Calculated properties

compound  system  method  remark  Arrhenius E_des for intact molecular desorption at 250 °C [eV]  log10[k_des,mol (s⁻¹)] at 150 °C  log10[k_des,mol (s⁻¹)] at 250 °C  log10[k_des,mol (s⁻¹)] at 350 °C
amorphous SiO2 with 4.1×10¹⁴ OH/cm²  tricarbonyl(trimethylenemethane)ruthenium adsorbed on a full inhibitor layer of methanesulfonic acid (bound by MeSO3H + OH* → CH3SO3* + H2O; 3.4 per nm²), cell footprint 1.45 nm²  transition-state theory on optB88-vdW//r2SCAN+rVV10  not checked against measurements; one patch of a glass that a learned potential made; the slab has a lower form; with estimated vibrations  0.72  9.0  10.6  11.7